According to r2SCAN+rVV10, Cd2HgO3 (R-3m) has an enthalpy of formation of -1.02 eV/atom.
According to MS1, Cs2GeCl5Br (I4mm, tetragonal) (remark: doubtful: it includes the strain energy of another functional's geometry) has an enthalpy of formation of -1.46 eV/atom.
At the SevenNet-0 (machine-learned potential) level, MgZnCd2O4 (Pmmm) shows an enthalpy of formation of -1.43 eV/atom.
According to PET-OMat-S+D3(BJ) (machine-learned potential), InSbTe2S (Cm, monoclinic) has an enthalpy of formation of -0.27 eV/atom.
According to r2SCAN, Nb3WCN3 (P3m1, trigonal) has an enthalpy of formation of -1.00 eV/atom.
According to r2SCAN, Ca2ZrPbO6 (R3, rhombohedral) has an enthalpy of formation of -2.76 eV/atom.
At the MS2 level, BaCuAgO2 (C2/c, monoclinic) (remark: doubtful: it includes the strain energy of another functional's geometry) shows an enthalpy of formation of -1.32 eV/atom.
According to PET-OMat-S (machine-learned potential), Ni4TiSi3 (Cmm2, orthorhombic) has an enthalpy of formation of -0.43 eV/atom.
According to PBEsol, Hf2WGa2 (P4/mbm, tetragonal) has an enthalpy of formation of -0.35 eV/atom.
At the HSE06 level, CsY2Br7 (Cmmm, orthorhombic) shows an enthalpy of formation of -2.12 eV/atom.
According to HSE06, ZrAu2 (I4/mmm) (remark: doubtful: it includes the strain energy of another functional's geometry) has an enthalpy of formation of -0.61 eV/atom.
At the PET-OMat-S (machine-learned potential) level, CsZnInCl6 (P312, trigonal) shows an enthalpy of formation of -1.52 eV/atom.
At the r2SCAN+D3(BJ) level, LaYCd6 (P4/mmm) shows an enthalpy of formation of -0.34 eV/atom.
According to HSE06, In2Ga3N3As2 (Cm, monoclinic) (remark: doubtful: it includes the strain energy of another functional's geometry) has an enthalpy of formation of -0.10 eV/atom.
According to MACE-MPA-0 (machine-learned potential), Mg4Pd5Cu (P4/mmm) has an enthalpy of formation of -0.63 eV/atom.
According to r2SCAN, VNi2Si3 (P-4m2, tetragonal) has an enthalpy of formation of -0.35 eV/atom.